DFT results

Cu₃Mg₂Sb (R3̄m) by MACE-MPA-0 (machine-learned potential) => elastic constant C44 31.90 GPa, Poisson's ratio (Hill average) 0.318, longitudinal speed of sound in a polycrystal 4.550 km/s, transverse speed of sound in a polycrystal 2.351 km/s, elastic Debye temperature 305.6 K
CdPdRhZn (F4̄3m) by PET-OMAD-S (machine-learned potential) => lowest optical phonon at the zone centre (negative if imaginary) 151.3 cm⁻¹
PdPtSi (F4̄3m) by PET-OMAD-S (machine-learned potential) => volume 15.1 Å³/atom
Pb3SnSe3Te (R3m) by HSE06 hybrid DFT => theoretical band gap 0.62 eV
In₂LaN₄Sc (Cmmm) by HSE06 hybrid DFT => formation energy -0.62 eV/atom
CeGeMn (P4/nmm) by DFT (PBEsol) => volume 18.6 Å³/atom
Ba10InGa (I4/mmm) by HSE06 hybrid DFT => density of states within about 0.4 eV of the Fermi level 1.199 states/eV per atom, highest zone-centre vibration of the computed cell 96.81 cm⁻¹, energy of mixing from Ba5Ga and Ba5In in the P4/mmm structure 3.384 meV/atom
KNaO₄Se (I4̄) by SevenNet-0 (machine-learned potential) => formation energy -1.39 eV/atom
GeN₈Si₃Zn₄ (P1), at 3 GPa by DFT (PBEsol) => lowest optical phonon at the zone centre (negative if imaginary) 136.9 cm⁻¹, mean electronic relative permittivity 5.338, long-wavelength refractive index (mean over directions) 2.310
As2Te2Se (P21/m) by DFT-LDA => lowest optical phonon at the zone centre (negative if imaginary) 32.22 cm⁻¹
AgCl₆NaPt (P312) by SevenNet-0 (machine-learned potential) => elastic constant C44 6.16 GPa, Poisson's ratio (Hill average) 0.334, longitudinal speed of sound in a polycrystal 2.589 km/s, transverse speed of sound in a polycrystal 1.294 km/s, elastic Debye temperature 147.1 K
OY₄ (Pm3̄m) by BEEF-vdW => bulk modulus 62 GPa